Calculated properties

- NiMgSc (21-30) [P-62m], no spin: r2SCAN E_surf 1.27 J/m2
- ZrSc4O (331) [C2/c]: r2SCAN+rVV10 E_surf 1.59 J/m2